Task: estimate the MACE-MPA-0 (machine-learned potential) result for A-type Ho₂O₃ (remark: not the ground state).
Answer: ΔH_f -3.71 eV per atom
Experimentally, Ho2O3 (cubic, Ia-3) has a formation enthalpy of -1880.9 kJ/mol (298 K).

Task: estimate the PET-OMAD-S (machine-learned potential) result for the Pd-Pt-Ag compound Pd₃Pt₂Ag₃ in Amm2.
Answer: ΔH_f -0.03 eV per atom

Q: What does LDA give for Sn₂CdTeS₂ in Cmcm?
A: The ΔH_f is -0.46 eV per atom.

Task: estimate the optB88-vdW result for Ti4CuAl3 in R3m (remark: doubtful: it includes the strain energy of another functional's geometry).
Answer: ΔH_f -0.12 eV per atom

Task: estimate the r2SCAN result for the Sc-Pd-Ag compound Sc₄PdAg₃ in P4/mmm.
Answer: ΔH_f -0.45 eV per atom

Task: estimate the GAM result for K₂MgSnS₄ (potassium magnesium tin sulfide) in I4̄2m.
Answer: ΔH_f -0.88 eV per atom

Q: What does HSE06 give for the Ti-Ni-Al compound Ti₄NiAl₇ in Immm (remark: doubtful: it includes the strain energy of another functional's geometry)?
A: The ΔH_f is -0.49 eV per atom.

Task: estimate the SOGGA result for Ba2Sr2Ca3 in P-1 (remark: doubtful: it includes the strain energy of another functional's geometry).
Answer: ΔH_f 0.03 eV per atom

Q: What does SG4 give for the Zr-Ir-Pt compound Zr₄IrPt in P4/mcc (remark: doubtful: it includes the strain energy of another functional's geometry)?
A: The ΔH_f is -0.71 eV per atom.

Q: What does MACE-MPA-0 (machine-learned potential) give for MgYRh₄Sb₂ (magnesium yttrium rhodium antimonide) in R3̄m?
A: The ΔH_f is -0.66 eV per atom.

Task: estimate the r²SCAN+D3(BJ)+SOC result for Pt5In in Cmmm (remark: doubtful: it includes the strain energy of another functional's geometry).
Answer: ΔH_f -0.26 eV per atom

Q: What does SCAN+rVV10 give for Sn₄Hg₂SeS₂Te₃ in Pm (remark: doubtful: it includes the strain energy of another functional's geometry)?
A: The ΔH_f is -0.24 eV per atom.

Task: estimate the mBEEF result for the Fe-Pt-Ni compound FePt₃Ni₄ in Immm (remark: doubtful: it includes the strain energy of another functional's geometry).
Answer: ΔH_f -0.22 eV per atom

Q: What does PET-MAD-S 1.6 (machine-learned potential) give for NaB₆C in Amm2?
A: The ΔH_f is -0.15 eV per atom.

Q: What does r2SCAN give for ZrPt2Si2 in P4/nmm?
A: The ΔH_f is -0.97 eV per atom.

Q: What does SOGGA give for AlTiSiN in P6₃mc (remark: doubtful: it includes the strain energy of another functional's geometry)?
A: The ΔH_f is -0.54 eV per atom.

Task: estimate the r²SCAN+D3(BJ) result for a 2D slab of TaPt₂S₂Se₄ in Cm (1 layer).
Answer: ΔH_f -0.50 eV per atom

Task: estimate the PBEsol result for Hf₆Sn₂Ge (hafnium tin germanide) in P6̄2m.
Answer: ΔH_f -0.53 eV per atom

Task: estimate the r2SCAN result for Na₂Li₂PbSb₂ (sodium lithium lead antimonide) in R3̄m.
Answer: ΔH_f -0.52 eV per atom

Task: estimate the PBEsol result for RbCaVI₅Cl in P1.
Answer: ΔH_f -1.34 eV per atom

Q: What does PBEsol give for ZnSnPBi in Cc?
A: The ΔH_f is -0.01 eV per atom.

Q: What does r²SCAN-L give for MgHg2STeSe in Cm?
A: The ΔH_f is -0.53 eV per atom.

Task: estimate the SevenNet-0 (machine-learned potential) result for LiBaBi in P63/mmc.
Answer: ΔH_f -0.87 eV per atom

Task: estimate the BEEF-vdW result for the Pt-Ni-Cu compound PtNi₂Cu₅ in I4/mmm (remark: doubtful: it includes the strain energy of another functional's geometry).
Answer: ΔH_f 0.00 eV per atom